DFT results

crystal & case & method & remark & transition level above valence band of In0.5Ga0.5As (+2/+1) [eV] & transition level above valence band of In0.5Ga0.5As (+1/0) [eV] \\
\hline
As on Ga's site near the interface of Al2O3 on As-terminated In0.5Ga0.5As(001) & 8.3 Å deep in In₀.₅Ga₀.₅As, interface 1, top As-terminated In₀.₅Ga₀.₅As(001)/Al₂O₃ interface & r2SCAN & one site in one model; one charge is only metastable; the same calculation in HSE06 missed its lab check & -0.04 & 0.21 \\